Calculated properties

1. HfO2 with the monoclinic P21/c structure and 6.25% cationic substitution by Si, Hf30Si2O64 SQS supercell, one configuration, matched to the polar phase's (111) plane at -2% biaxial strain, own lowest-energy orientation: r2SCAN+rVV10 (remark: the monoclinic phase is strongly distorted) average dynamical charge of Si, Born (transverse) 4.12 e, average dynamical charge of Hf, Born (transverse) 5.15 e, average dynamical charge of O, Born (transverse) -2.54 e